Computed values

r2SCAN+rVV10 gives the band of the antisymmetric Si-H stretch of SiH2 bonded to two Si (one mode per cell) at the reacting site before the step SiH2* → Si* + H2(g) (bridging the two atoms of one dimer (Si and Si)) on otherwise uncovered (001) face of silicon in its 2×1 reconstruction (2.4 nm² supercell) a mean length of the bonds involved in the stretch of 1.482 Å and a k∥ (Cartesian, interatomic, along the bond) of 17.0 eV/Å².

r2SCAN+rVV10 gives the band of the antisymmetric Si-O stretch of OH bonded to Si (mixed with the bend of OH bonded to Si; motion of the slab's own bonds; one mode per cell) at the reacting site after the step O-H* + SiMe3Cl → O-SiMe3* + HCl on amorphous SiO2 with a surface OH density of 4.1 nm⁻² (1.5 nm² supercell) (remark: one small patch, and a learned potential made the glass; the product may have lower forms) a mean length of the bonds involved in the stretch of 1.606 Å, a k∥ (Cartesian, interatomic, along the bond) of 30.0 eV/Å² and a share of the assigned vibration in the band of 41 %.